Simulation summary

Task: estimate the r²SCAN+rVV10 result for B3O4F in Cmc21, orthorhombic.
Answer: chain–chain binding energy E_bind 123 meV/Å

Task: estimate the r²SCAN+U result for CsMnF2 in Cmcm (remark: the magnetic order is undecided).
Answer: max. atomic moment 4.01 μB, volume magnetization μ0M 0.59 T, spin polarization ratio at the Fermi energy (absolute value) 34 % and energy gain of the FM state over the most stable alternative spin configuration 0.0 meV per magnetic atom